First-principles data

[optB88-vdW] Ta4WRu(110) slab (P4/mmm), 6.8 Å thin film: work function = 4.34 eV
[rVV10] TaMo2S3Se3 (Cm), sheet, 2 layers (remark: doubtful): work function = 5.65 eV
[r²SCAN+SOC] Sc5PtAu4(101) slab (P4/mmm), 6.6 Å thin film: work function = 3.47 eV
[r²SCAN] Ti2RhC(11-20) slab (R-3m), 4.4 Å thin film: work function = 3.73 eV
[HSE06] Ir4CoAl5(110) slab (P4/mmm), 4.2 Å thin film: work function = 4.90 eV
[HSE06] ε-Cu3Sn (Pmmn), (001) surface, 9.6 Å film (remark: doubtful): work function = 4.38 eV
[HSE06] Pd2Zn5, (100)-oriented film, thickness ~13 Å, Mg replacing the outermost Zn atoms: work function = 4.00 eV
[r²SCAN] ScCoH3(100) slab (Cmcm), 5.2 Å thin film (remark: doubtful): work function = 2.92 eV
[r²SCAN] Co2SnGe (P21/c), (001) surface, 5.4 Å film (remark: doubtful): work function = 4.51 eV
[r²SCAN] Ti4C3O (R-3m), (11-20) surface, 7.6 Å film: work function = 3.41 eV
[r²SCAN] Mg5Au4Ge(101) slab (P4/mmm), 9.5 Å thin film: work function = 3.77 eV
[HSE06+D3(BJ)] TaSn3S6Se2 (Pm), 2D sheet, layer count 2 (remark: doubtful): work function = 5.39 eV